An O atom (bonded to 1 In and 2 Ga; 3.29 Å from the defect) at an O vacancy (charge +2; the missing O was bonded to 2 Ga and 1 Zn; nearest metals Ga at 2.3 Å, Ga at 2.8 Å, Zn at 3.4 Å and In at 4.0 Å) in amorphous InGaZnO4 of low density (5.24 g/cm³) was studied in LAK on r2SCAN geometries (remark: such values missed their lab check; a learned potential made the glass), where its quadrupole coupling C_Q of ¹⁷O equals 4.19 MHz.